Computed values

crystal, space group, functional, volume [Å³/atom]
W2MoB3, Cmcm, vdW-DF-cx, 10.3
Pb₂HfTiO₆, No. 146, DFT (r2SCAN), 13.3
V₂Ir₂Ge₇Si₂, No. 44, hybrid DFT (HSE06), 19.5
Bi2Re2O7, Fd-3m, DFT (r2SCAN), 13.1